[r2SCAN] SrAuSi3(101) (I4mm), top layer a half-occupied layer of Si, then Au and, on the other side, top layer a half-occupied layer of Si, then Sr: mean surface energy = 0.93 J/m², mean tensile surface stress averaged over directions = -0.1 N/m
[r2SCAN] GaAl3N4 (Pmn2_1), self-trapped hole (STH) (remark: no self-trapped carrier was found): trapping energy = 0.00 eV